Calculations on Nb3O8Ta [#10] with SevenNet-l3i5 (machine-learned potential) yield a bulk modulus K of 204 GPa.
With DFT-LDA, we obtain for Ge3Ir4Si [#6] a density of states within about 0.2 eV of the Fermi energy of 0.534 states/eV per atom.
Calculations on W2MoReS8 [Pmm2] with r²SCAN+rVV10 yield an atomic volume of 18.1 Å³ per atom.
With DFT (PBE), we obtain for GaO3Sc [#161] (+1.6% uniaxial strain along [11-20]) an average transverse strain of -0.516 %.
With r2SCAN meta-GGA, we obtain for corundum-type V2O3 [R-3c] (no spin) (remark: doubtful: it includes the strain energy of another functional's geometry) an energy relative to the ferromagnetically initialized configuration of 410.8 meV per V atom.
With GW (G₀W₀@LDA), we obtain for h-MgO [#194] a calculated band gap of 5.81 eV. When MgO (Fm-3m) is measured, the band gap is 7.83 eV.
With GW (G₀W₀@PBE), we obtain for GeI2LaY [#160] a calculated lowest direct band-gap energy E_dir of 0.786 eV.
Calculations on CdO3SZn3 [#6] (-0.75% biaxial strain in the (001) plane) with PET-OMat-S (machine-learned potential) yield an atomic volume of 15.5 Å³ per atom.
With DFT (PBEsol), we obtain for L10 GaMn [#123] (+1.5% biaxial strain in the (001) plane) an out-of-plane strain normal to (001) of -1.984 %.
With DFT (PBE), we obtain for GaIn6Sb [#187] an a of 6.660 Å, a c lattice constant of 5.609 Å, a calculated density of 6.786 g/cm^3 and an average distance from each atom to its closest neighbor of 3.310 Å.
Calculations on C3Li2 [#12] with PBE+D3(BJ) yield an atomic volume of 9.1 Å³ per atom.
Calculations on O8TiZr3 [#121] (+1% biaxial strain in the (110) plane) with vdW-DF-C09 yield a calculated band gap of 3.39 eV.
With DFT (PBE), we obtain for Al3CuIn2O8 [#8] (+1.6% biaxial strain in the (001) plane) a density of states within about 0.4 eV of the Fermi energy of 0.115 states/eV per atom, a spin polarization ratio near the Fermi energy of -23.98 %, a largest local spin magnetic moment μ_spin of 0.100 Bohr magnetons, an E(ε) − E(0) of 4.187 meV atom⁻¹ and a half-trace of the in-plane stress tensor (compression negative) of 3.812 GPa.
Calculations on marcasite-type P2Ru (+3% uniaxial strain along [100]) with TPSS yield an electron effective mass of 0.60 m0.
Calculations on GeLi3 [#225] (on the lattice of Li3Pb) with DFT (PBEsol) (remark: doubtful) yield a Poisson's ratio νH in the Hill approximation of 0.127.
With PET-OMat-S+D3(BJ) (machine-learned potential), we obtain for Cd4Mn2Se3Te3 [Pm] (-3.6% biaxial strain in the (001) plane, other dimensions held) an E(ε) − E(0) of 26.48 meV atom⁻¹ and a half-trace of the in-plane stress tensor (compression negative) of -4.056 GPa.